Simulation summary

α-cristobalite SiO2(101) with 4.9 single silanols per nm², surface O atom (bonded to Si, and to Si of the adsorbate; 0.3 Å below the adsorbate-free surface's top heavy atom) beside the adsorbed product of the step O-H* + Si(nPr)Cl3 → O-Si(nPr)Cl2* + HCl, coverage 0.61 per nm² by r2SCAN+rVV10 (remark: the product may have lower forms) → O–Si bond length 1.62 Å, d(O–Si_ads) 1.62 Å